Computed values

crystal, system, method, remark, "ΔE_seg(Be) relative to the middle of the film, < 0 if favorable [eV per Be]"
a free-standing (100) film of 7 cation layers cut from rock salt (Fm-3m) MgO, "3×3 cell, bare, doped with 1 Be for Mg per 79 Å² cell, dopants in the second cation layer", r2SCAN+rVV10, this method missed its lab check, -0.084